## 4H-SiC, Al_Si–B_Si complex, 4H polytype, charge -1, spin 1/2, on the hexagonal site of Si and the quasi-cubic site of Si, about Cs symmetry, nucleus: B with 3 C at 1.60 to 1.66 Å, part of the defect, 2.5 Å from the atom with the most spin
r2SCAN on HSE06 geometries results
¹¹B nuclear quadrupole coupling eQV_zz/h: 3.76 MHz
net spin within the atom's Voronoi cell: 0.000 electrons

## bare monoclinic ZrO2(-111), C atom (in C2H5; bonded to 2 H and C, and to Zr of the surface; C-C 1.52 Å, C-surface Zr 2.27 Å) of the adsorbed product of the step ZnEt* → Zn* + Et* (earlier: ZnEt2 dissociates at its bond to Et), coverage 0.75 per nm²
r2SCAN+rVV10 results
remark: the product may have lower forms
length of the shortest carbon–hydrogen bond: 1.09 Å
maximum bond distance r_max(C–H): 1.10 Å
height h above the top non-H atom of the adsorbate-free slab: 1.4 Å

## orthorhombic NiSi [Pnma, orthorhombic], substrate-free layer, 3 nm thick, parallel to the (010) plane, 18 atomic layers, with 3.5 N atoms/nm² adsorbed in an ordered layer on the top face
PBEsol on rescaled r2SCAN geometries results
remark: not checked against measurements
[E(slab + n N) − E(slab) − (n/2) E(N2)]/n without ZPE: -1.16 eV

## the aqueous oxidation of the Si-Ge bond of SiH2(GeH3)-GeH3 (a cluster model of SiGe) by H2O2, 6 further explicit waters, etchant at 1 mol/L, multistep oxidation
PBE0-D3(BJ)/SMD//B3LYP-D4 results
remark: this method missed its lab check; in ωB97M-V/SMD it lies below a neighboring minimum, so is no barrier from that side
Gibbs energy of activation for TS1 measured from the separated reactants (Si-O formation and H transfer, 25 °C): 85.8 kJ/mol